1. A15 Ti₃Pt: TM DOS near EF (about ±0.2 eV) 1.242 states/eV per atom
2. FeIr₄Zn₂Sn in P4/mmm: r2SCAN DOS near EF (about ±0.2 eV) 0.189 states/eV per atom, near-EF spin polarization 21.03 %, max. atomic spin moment ms 3.477 μ_B, orbital part of the moment on the most strongly magnetic element 0.090 μ_B
3. CsAlSe₂ in Immm, at 8 GPa: HSE06 computed direct band gap 3.844 eV
4. Ba₂IrAu in R3m: HSE06 computed energy band gap 0.00 eV
5. Mn₃Co₄Ni₅ in Pmm2: LDA total magnetic moment per atom 0.88 Bohr magnetons per atom
6. C₂H₇N₃S₂ in P-1: HSE06+D3(BJ) (remark: doubtful) mh* (harmonic average over directions) 4.346 mₑ
7. C₁₂H₂₄As₂Te₂ in P-1: PET-OMAD-S+D3(BJ) (machine-learned potential) average volume per atom 10.1 Å³ per atom
8. TiAu4Zn3 in I4/mmm: PBEsol average volume per atom 15.7 Å³ per atom
9. MnPt₄Cd₃ in Pmmm, lattice parameters set to MnPt₄Zn₃ values: PBEsol total magnetic moment per atom 0.56 Bohr magnetons per atom
10. Ti₂Sb₂TeSe in Imm2: TASK DOS near EF (about ±0.2 eV) 0.184 states/eV per atom
11. Mg4S2I3Br in Cm: r2SCAN+D3(BJ) volumetric mass density 3.999 g/cc, average nearest-neighbor distance 2.718 Å, unit cell dimension a 20.89 Å, b lattice parameter 3.887 Å, lattice constant c 6.713 Å, angle β between the conventional lattice vectors a and c 108.6 degrees
12. NaLiGaSbS₄ in P2/m: PET-OMAD-S (machine-learned potential) bulk modulus 48 GPa
13. La₄NbSe₂S in Fmmm: vdW-DF2 DOS near EF (about ±0.4 eV) 0.993 states/eV per atom
14. Ti2Pd2SiGe in P21/m, at 8 GPa: GAM average volume per atom 14.3 Å³ per atom
15. In₃Al₂PSb₄ in C2, (001) plane strained biaxially by -1.5%: r2SCAN50 computed energy band gap 3.26 eV
16. Co4Pt5Cd in P4/mmm: LDA bulk modulus 252 GPa
17. SnC₂N₂S₂ in P-1: LAK mh* (harmonic average over directions) 0.777 mₑ
18. YNbGe in I4/mmm: PET-MAD-S 1.6 (machine-learned potential) ΔEf -0.74 eV atom⁻¹
19. HfZrTi2As2 in Cmcm: PBEsol aggregate compressional wave velocity VP 5.503 km s⁻¹, speed of sound (shear waves, polycrystal) 3.024 km s⁻¹, elastic Debye temperature θD 390.2 K
20. BaPbO2 in P4/mmm, on the lattice of BaCaO2: r2SCAN+rVV10 computed energy band gap 0.68 eV
21. 1T-titanium diselenide: LDA DOS near EF (about ±0.2 eV) 0.340 states/eV per atom, avg. Fermi velocity vF 3.628 10⁵ m/s, polycrystalline shear modulus in the Voigt-Reuss-Hill approximation 32.65 GPa, aggregate Young's modulus Y (VRH) 80.53 GPa, elastic constant C11 127.4 GPa, elastic constant C12 28.49 GPa [measured: C11 = 120 GPa (trigonal, single crystal, inelastic neutron scattering), C12 = 42 GPa (trigonal, single crystal, inelastic neutron scattering)]
22. Mn₂Rh₃Ge in P-3m1: PBEsol bulk modulus 218 GPa
23. Cd2Hg2SSe3 in P3m1: PBEsol lowest zone-center optical phonon frequency (negative if imaginary) 20.17 cm-1
24. Mg₃Y₄Fe₂ in P2/m: MACE-MPA-0 (machine-learned potential) ΔEf -0.04 eV atom⁻¹